Calculations on Ru_2/TiN(111)-Ti (clean surface, Ti-terminated) (lowest-lying isomer found, unreacted with the support) with RPBE (remark: the same calculation in r2SCAN+rVV10 missed its lab check; the program warned about an electronic state; the slab's magnetism may be an artefact) yield a binding energy per atom against isolated adatoms (positive if bound) of -0.05 eV and an energy to detach one atom as an isolated adatom of -0.09 eV.
Calculations on Rh6 on S-deficient monolayer MoS2 (freestanding, one S vacancy per 16 top S sites) (lowest-lying isomer found, unreacted with the support) with r2SCAN+rVV10 (remark: this method missed its lab check; each separated part has a vacancy of its own; rests on an intact structure that is metastable against reacting with the surface; the program warned about an electronic state) yield a binding energy per atom against isolated adatoms (positive if bound) of -0.60 eV, an energy to detach one atom as an isolated adatom of -0.31 eV, an energy to split into adsorbed clusters of 4 and 2 atoms of 0.02 eV and an energy to split into adsorbed clusters of 3 and 3 atoms of -0.86 eV.
With rev-vdW-DF2, we obtain for an adsorbed ruthenium cluster of 3 atoms on clean α-MoO3(010) (lowest-lying isomer found, unreacted with the support) (remark: the same calculation in r2SCAN+rVV10 missed its lab check) a binding energy per atom against isolated adatoms (positive if bound) of 0.77 eV, an energy per atom relative to the bulk metal of 2.19 eV and a binding energy per atom against free atoms (positive if bound) of 4.97 eV.
With r2SCAN+rVV10, we obtain for a 4-atom Ru cluster on Ag(111) (lowest form found, unreacted with the surface) (remark: this method missed its lab check; its magnetic state differs between methods) a binding energy per atom against isolated adatoms (positive if bound) of 1.56 eV, an energy to detach one atom as an isolated adatom of 2.35 eV, an energy per atom relative to the bulk metal of 2.43 eV, a binding energy per atom against free atoms (positive if bound) of 4.24 eV and an energy to split into adsorbed clusters of 2 and 2 atoms of 2.79 eV.
Calculations on a cluster of 2 Ir atoms on a MoTe2 monolayer (lowest-lying isomer found, unreacted with the support) with rev-vdW-DF2 (remark: the same calculation in r2SCAN+rVV10 missed its lab check; rests on an intact structure that is metastable against reacting with the surface) yield a binding energy per atom against isolated adatoms (positive if bound) of 0.27 eV, an energy to detach one atom as an isolated adatom of 0.55 eV, an energy per atom relative to the bulk metal of 3.78 eV and a binding energy per atom against free atoms (positive if bound) of 3.93 eV.
Calculations on a 4-atom Pd cluster on bare GaN(10-10) (lowest form found, unreacted with the surface) with rev-vdW-DF2 (remark: the same calculation in r2SCAN+rVV10 missed its lab check) yield a binding energy per atom against isolated adatoms (positive if bound) of 0.35 eV, an energy to detach one atom as an isolated adatom of 0.67 eV, an energy per atom relative to the bulk metal of 0.96 eV, a binding energy per atom against free atoms (positive if bound) of 3.06 eV and an energy to split into adsorbed clusters of 2 and 2 atoms of 0.72 eV.
Calculations on Nb_2 adsorbed on a 2D h-BN monolayer (lowest-lying isomer found, unreacted with the support) with rev-vdW-DF2 (remark: the same calculation in r2SCAN+rVV10 missed its lab check) yield a binding energy per atom against isolated adatoms (positive if bound) of 2.17 eV, an energy to detach one atom as an isolated adatom of 4.34 eV and an energy per atom relative to the bulk metal of 4.12 eV.
Calculations on copper cluster (2 atoms) on SiO2 (α-cristobalite, (101) surface, 4.9 NH2 per nm²) (lowest-lying isomer found, unreacted with the support) with HSE06+D3(BJ)//r2SCAN+rVV10 (remark: the same calculation in r2SCAN+rVV10 missed its lab check; may include a change of the surface itself; the surface is metastable, as it has a lower form) yield a binding energy per atom against isolated adatoms (positive if bound) of 0.97 eV, an energy to detach one atom as an isolated adatom of 1.95 eV and a binding energy per atom against free atoms (positive if bound) of 1.69 eV.
With GGA-PBEsol, we obtain for a 2-atom Ir cluster on Ru(0001), with a full layer of H in fcc hollows (lowest form found, including any reaction with the surface) (remark: the same calculation in r2SCAN+rVV10 missed its lab check; it reacts with the surface, and a lower structure may well be missing) a binding energy per atom against isolated adatoms (positive if bound) of 0.53 eV, an energy per atom relative to the bulk metal of 1.69 eV and a binding energy per atom against free atoms (positive if bound) of 6.69 eV.
With r2SCAN+rVV10, we obtain for Sn_5 supported on bare W2N(001) with the tetragonal β-Mo2N structure (lowest-lying isomer found, unreacted with the support) (remark: this method missed its lab check; the slab's magnetism may be an artefact; the surface is metastable, as it has a lower form; the flat form isn't level) a binding energy per atom against isolated adatoms (positive if bound) of -0.30 eV, an energy to detach one atom as an isolated adatom of -0.23 eV, a binding energy per atom against free atoms (positive if bound) of 4.65 eV and an energy to split into adsorbed clusters of 3 and 2 atoms of 0.64 eV.
With GGA-PBEsol, we obtain for the W_5 cluster on fluorinated α-Al2O3(0001) (15.3 bridging F/nm²) (lowest-lying isomer found, unreacted with the support) (remark: the same calculation in r2SCAN+rVV10 missed its lab check; rests on an intact structure that is metastable against reacting with the surface) a binding energy per atom against isolated adatoms (positive if bound) of 4.88 eV, an energy to detach one atom as an isolated adatom of 7.01 eV, an energy per atom relative to the bulk metal of 4.26 eV, a binding energy per atom against free atoms (positive if bound) of 4.89 eV and an energy to split into adsorbed clusters of 3 and 2 atoms of 7.76 eV.
With r2SCAN+rVV10, we obtain for a 4-atom Al cluster on the bare m-HfO2(-111) surface (lowest-lying isomer found, unreacted with the support) (remark: this method missed its lab check; rests on an intact structure that is metastable against reacting with the surface) a binding energy per atom against isolated adatoms (positive if bound) of 0.45 eV and an energy to detach one atom as an isolated adatom of 0.83 eV.
With r2SCAN+rVV10, we obtain for adsorbed Ir cluster of size n = 2 on Co(0001) (lowest-lying isomer found, unreacted with the support) (remark: this method missed its lab check) a binding energy per atom against isolated adatoms (positive if bound) of 0.13 eV, an energy to detach one atom as an isolated adatom of 0.26 eV, an energy per atom relative to the bulk metal of 1.60 eV and a binding energy per atom against free atoms (positive if bound) of 5.98 eV.
Calculations on adsorbed Mo cluster of size n = 5 on Cu(111) (lowest-lying isomer found, unreacted with the support) with r2SCAN+rVV10 (remark: this method missed its lab check) yield a binding energy per atom against isolated adatoms (positive if bound) of 1.40 eV, an energy to detach one atom as an isolated adatom of 1.30 eV, an energy per atom relative to the bulk metal of 2.05 eV, a binding energy per atom against free atoms (positive if bound) of 3.94 eV and an energy to split into adsorbed clusters of 3 and 2 atoms of 1.14 eV.
Calculations on a 5-atom Pt cluster on W(110) (lowest form found, unreacted with the surface) with r2SCAN+rVV10 (remark: this method missed its lab check) yield a binding energy per atom against isolated adatoms (positive if bound) of 0.18 eV, an energy to detach one atom as an isolated adatom of 0.30 eV, an energy per atom relative to the bulk metal of -0.95 eV, a binding energy per atom against free atoms (positive if bound) of 7.06 eV and an energy to split into adsorbed clusters of 3 and 2 atoms of 0.49 eV.
Calculations on a cluster of 5 Al atoms on a WSe2 monolayer (lowest-lying isomer found, unreacted with the support) with rev-vdW-DF2 (remark: the same calculation in r2SCAN+rVV10 missed its lab check) yield a binding energy per atom against isolated adatoms (positive if bound) of 0.91 eV, an energy to detach one atom as an isolated adatom of 1.12 eV, an energy per atom relative to the bulk metal of 1.37 eV, a binding energy per atom against free atoms (positive if bound) of 1.98 eV and an energy to split into adsorbed clusters of 3 and 2 atoms of 2.29 eV.